Crystal; System; Method; Remark; Bader charge of Mn in the initial state of the migration [e]; Initial-state total magnetic moment for migration [μB]; d_NN(Mn) in the initial state of migration [Å]; Lattice strain energy of the amorphous network before the migration jump [eV]
an extra Mn atom in organosilicate glass (SiCOH) with two methyl groups to three Si; charge +1, mean over cells; r2SCAN meta-GGA; the glass is a bond-switching model; 1.04; 5.5; 2.09; 1.84